Computed values

Calculations on Fe on Ga's site next to Hf on Ga's site in beta-Ga2O3 [C2/m] (charge +1, spin 5/2, on the Ga site with 6 O at a mean 2.00 Å and the Ga site with 6 O at a mean 2.00 Å, about C1 symmetry) with HSE06 yield a combined contribution of all iron atoms to the net spin magnetisation of 4.30 electrons, a combined contribution of all gallium atoms to the net spin magnetisation of 0.03 electrons, a combined contribution of all hafnium atoms to the net spin magnetisation of 0.00 electrons and a combined contribution of all oxygen atoms to the net spin magnetisation of 0.66 electrons.